Computed values

At the r²SCAN+rVV10 level, LiWO3 (R3c) shows a calculated bandgap energy of 0.00 eV. At the DFT (r2SCAN) level, an Al₈In₃MoSb₁₂(10-1) slab (P1) shows a surface energy of 0.62 J/m2. According to the Wannier-Mott model (on r²SCAN's masses and permittivity), ZnAg₂SiTe₄ (I-4) (remark: by the Wannier-Mott model) has a calculated E_b of the optical-gap exciton of 0.01 eV. According to hybrid DFT (HSE06), ordered InSb₀.₅P₀.₅ (I-42d) has a calculated bandgap energy of 0.68 eV. At the DFT (r2SCAN) level, Sn₈Pd₁₆RhHf₇ (Fm-3m) shows a ΔE_f of -0.66 eV atom⁻¹. According to DFT (r2SCAN), C at an interstitial site (Cᵢ) in C49 hafnium disilicide has a binding energy of an extra carbon atom to the host lattice of -2.53 eV, a volume occupied by a single inserted C atom of 11.0 Å3 and a ΔM_tot of the cell on adding one C atom of 0.00 μB. At the r²SCAN+rVV10 level, CaLaMgTaO6 (P21) (no spin) shows a ΔE_f of -3.46 eV atom⁻¹. According to DFT (r2SCAN), Zn2SnGeN4 (Pmn21) has an electronic contribution to the dielectric constant from r2SCAN of 6.28.